Simulation summary

Compound	Case	Functional	Remark	Result
O vacancy in the vicinity of the a-In3GaZn2O8/a-Al2O3 interface	depth in a-In3GaZn2O8 = 0.6 Å, relative to interface 2	HISS	one site in one model; one charge is only metastable; the glass itself may hold the carrier; a lower structure may be missing; the same calculation in HSE06 missed its lab check	transition level above valence band of amorphous In3GaZn2O8 (+2/+1) 3.55 eV; transition level above valence band of amorphous In3GaZn2O8 (+2/0) 3.26 eV
N on O's site with added H near the interface of amorphous HfO2 on amorphous In3GaZn2O8	6.4 Å into the amorphous In3GaZn2O8 from interface 1	r2SCAN	one site in one model; a metastable level in HSE06; the glass itself may hold the carrier; the passivant doesn't stay bonded at the defect; includes a wider rearrangement of the stack; the same calculation in HSE06 missed its lab check	transition level above valence band of amorphous In3GaZn2O8 (+3/+2) 1.11 eV; transition level above valence band of amorphous In3GaZn2O8 (+2/+1) 0.70 eV